r²SCAN predicts that a dilute Au impurity in Co7Fe [Fm-3m] has a solution enthalpy ΔH_sol of gold of 0.97 eV, a gold solution energy E_sol at saturation of 0.97 eV and a volume change per Au solute atom of 6.5 Å³.